| Formula | Space group | System | Functional | Remark | Substitution energy [eV] |
|---|---|---|---|---|---|
| chalcopyrite CuGaTe$_{2}$ | - | Cl on the Te site (Cl$_{Te}$), 1 in 16 | DFT-LDA | doubtful: it includes the strain energy of another functional's geometry | 0.48 |
| delafossite AgInO$_{2}$ | R$\bar{3}$m, rhombohedral | Hf on the In site (Hf$_{In}$), 1 in 7 | HSE06 hybrid DFT | doubtful: it includes the strain energy of another functional's geometry | -4.63 |
| BaSi$_{2}$ | P6/mmm, hexagonal | Mg on the Si site (Mg$_{Si}$), 1 in 24 | r²SCAN+SOC | doubtful: the cells may differ in a second way, such as a distortion that only some of them made, so their differences needn't come from the stated change | -0.30 |
| K$_{2}$BaTa$_{3}$O$_{9}$ | P$\bar{3}$m1, trigonal | Zr on the Ta site (Zr$_{Ta}$) (site 2 of 2), 1 in 6 | r2SCAN meta-GGA | - | -1.94 |
| Ba$_{2}$CoAgN | P4/mmm, tetragonal | Cl on the N site (Cl$_{N}$), 1 in 6 | r2SCAN meta-GGA | - | -0.63 |
| epsilon-Ti$_{2}$N | - | W on the Ti site (W$_{Ti}$), 1 in 16 | HSE06 hybrid DFT | - | 1.66 |
| Sc2BiSbTe6 | P1 | Cd substituting for Sc (site 2 of 2), 1 in 6 | HSE06+D3(BJ) | doubtful: it includes the strain energy of another functional's geometry | 3.43 |
| SrPd$_{2}$Bi | R$\bar{3}$m, rhombohedral | Mg on the Bi site (Mg$_{Bi}$), 1 in 8 | rev-vdW-DF2 | doubtful: it includes the strain energy of another functional's geometry | -0.07 |
| MgTa$_{3}$B$_{8}$ | P6/mmm, hexagonal | Ca on the Mg site (Ca$_{Mg}$), 1 in 4 | r2SCAN meta-GGA | - | -0.50 |
| ilmenite MgTiO$_{3}$ | - | Y on the Ti site (Y$_{Ti}$), 1 in 8 | PET-OMat-S (machine-learned potential) | - | 1.55 |
| In2SbSe | P4/mmm | Bi substituting for In (next to 2 Sb and 4 Se), 1 in 16 | DFT (PBEsol) | doubtful | 0.31 |
| SrPtZn | P63/mmc | Ga substituting for Zn, 1 in 8 | vdW-DF2 | doubtful: it includes the strain energy of another functional's geometry | -0.02 |
| HfSnS2Te2 | P3m1 | Cl substituting for Te (site 4 of 4), 1 in 12 | PET-OMat-S (machine-learned potential) | doubtful: it includes the strain energy of another functional's geometry | -1.39 |
| Hg2ZnSTe2 | I-4m2 | Sb substituting for S, 1 in 5 | DFT-LDA | doubtful: it includes the strain energy of another functional's geometry | 1.07 |
| WO$_{2}$ | Fm$\bar{3}$m, cubic | In on the W site (In$_{W}$), 1 in 8 | r2SCAN meta-GGA | - | -2.09 |
| Nb$_{2}$Ge | I4/mcm, tetragonal | Zr on the Nb site (Zr$_{Nb}$), 1 in 16 | r²SCAN+SOC | - | -0.52 |
| rutile SnO2 | P42/mnm | Ru substituting for Sn, 1 in 8 | SevenNet-l3i5 (machine-learned potential) | - | 2.89 |
| lautite (CuAsS) | Pnma, orthorhombic | Br on the S site (Br$_{S}$), 1 in 8 | PET-OMat-S (machine-learned potential) | - | 0.65 |
| Ba$_{2}$MgP$_{2}$ | Ibam, orthorhombic | S on the P site (S$_{P}$), 1 in 12 | HSE06 hybrid DFT | - | -0.80 |
| YZr$_{2}$Zn$_{9}$ | C2/m, monoclinic | Na on the Zr site (Na$_{Zr}$), 1 in 6 | r²SCAN+SOC | doubtful: it includes the strain energy of another functional's geometry | 1.27 |
| Mg$_{3}$Y$_{4}$Ir | P4/mmm, tetragonal | Lu on the Y site (Lu$_{Y}$) (14-fold site), 1 in 16 | r²SCAN+SOC | doubtful: it includes the strain energy of another functional's geometry | 0.11 |
| Na2CdSnCl6 | R3 | Se substituting for Cl (site 1 of 2), 1 in 24 | PET-OMat-S (machine-learned potential) | - | 2.31 |
| Sr$_{3}$Mg$_{2}$Cu$_{2}$As$_{4}$ | P$\bar{3}$m1, trigonal | In on the Mg site (In$_{Mg}$), 1 in 8 | r²SCAN+SOC | doubtful: it includes the strain energy of another functional's geometry | 1.82 |
| D019 WIr3 | P63/mmc | Pt substituting for W, 1 in 6 | HSE06 hybrid DFT | doubtful: it includes the strain energy of another functional's geometry | 2.30 |
| Ag2GeSbS4 | Pmn21 | N substituting for S (site 2 of 3), 1 in 16 | r2SCAN meta-GGA | doubtful: the cells may differ in a second way, such as a distortion that only some of them made, so their differences needn't come from the stated change | 1.18 |
| lithium niobate-type ZnGeO$_{3}$ | - | Rh on the Zn site (Rh$_{Zn}$), 1 in 8 | AM05 | doubtful: it includes the strain energy of another functional's geometry | 3.01 |
| KTlTe$_{2}$ | I4/mcm, tetragonal | In on the Tl site (In$_{Tl}$), 1 in 8 | r²SCAN+rVV10 | - | -0.89 |
| Ra$_{2}$ScSbO$_{6}$ | Fm$\bar{3}$m, cubic | Ti on the Sc site (Ti$_{Sc}$), 1 in 4 | DFT-LDA | - | 2.42 |
| MgPdCuO$_{4}$ | Imma, orthorhombic | Au on the Cu site (Au$_{Cu}$), 1 in 4 | DFT (PBEsol) | - | 2.03 |
| CuInTe$_{2}$ | Pmn2$_{1}$, orthorhombic | Cd on the Cu site (Cd$_{Cu}$), 1 in 8 | vdW-DF2 | doubtful: it includes the strain energy of another functional's geometry | -0.30 |
| Al$_{6}$BAs$_{7}$ | R3m, rhombohedral | Be on the B site (Be$_{B}$), 1 in 4 | DFT (PBEsol) | - | -1.13 |
| PtCoO2 | R-3m | Te substituting for Co, 1 in 7 | OFR2 | doubtful: it includes the strain energy of another functional's geometry | 5.25 |